LDA run on SnSi3Ge4 (I212121) (remark: doubtful: it includes the strain energy of another functional's geometry) finished: formation energy per atom = 0.08 eV atom⁻¹
r2SCAN run on Zr5NbN6 (P-3m1) finished: formation energy per atom = -1.85 eV atom⁻¹